| formula | space group | functional | shear modulus [GPa] | Young's modulus [GPa] |
|---|---|---|---|---|
| titanium tantalum carbide (Ti₃TaC₂) | R-3m | r²SCAN | 41 | 113 |
| intermetallic VZn₂ | I4/mmm | r²SCAN | 54 | 140 |
| Sc5SiS4 | I4/m | r²SCAN | 64 | 157 |
| intermetallic Sc₁₁Cu₄Al₉ | Cmmm | r²SCAN | 52 | 131 |
| zinc indium telluride (Zn₅In₂Te₈) | I-4m2 | r2SCAN+rVV10 | 21 | 54 |
| barium copper zirconium fluoride (Ba₂CuZr₃F₂₀) | P1 | r²SCAN | 18 | 48 |
| intermetallic SrRhSn₄ | I4/mcm | r2SCAN+rVV10 | 29 | 74 |
| magnesium tantalum oxide (Mg₃Ta₂O₈) | R-3m | r²SCAN | 62 | 160 |
| intermetallic Ba₃Pt₈Tl | R3m | PBEsol | 52 | 139 |
| silver mercury gallium telluride (AgHg₂GaTe₄) | I-42m | r2SCAN+rVV10 | 15 | 41 |
| SmBi3O6 | R3 | r²SCAN | 17 | 47 |
| intermetallic PrNiIn₄ | Cmcm | r2SCAN+rVV10 | 38 | 97 |
| bismuth gallium sulfide (BiGa₂S₄) | P4/nnc | r2SCAN+rVV10 | 22 | 53 |
| FeGe15Te8Se8 | P1 | r²SCAN | 20 | 48 |
| iron aluminum titanium oxide (FeAlTiO₅) | Cmc2₁ | r2SCAN+U | 87 | 229 |
| Ca3GaAs3 | Pnma | r²SCAN | 32 | 80 |
| thallium cadmium tin telluride (Tl₂CdSnTe₄) | I-42m | r2SCAN+rVV10 | 15 | 38 |
| HfTaN2 | Pbcm | PBEsol | 184 | 462 |
| K2SrAu4 | R-3m | r2SCAN+rVV10 | 5 | 14 |
| Li2ZrWO6 | R3 | r²SCAN | 78 | 192 |
| intermetallic WIr₂ | Pnma | r²SCAN | 209 | 527 |
| MoO(PO₄) | P4/n | r2SCAN+U | 47 | 109 |
| tantalum aluminum nitride (Ta₃Al₂N) | P4₁32 | r²SCAN | 133 | 333 |
| intermetallic Ni₅Al₆ | Immm | r²SCAN | 83 | 213 |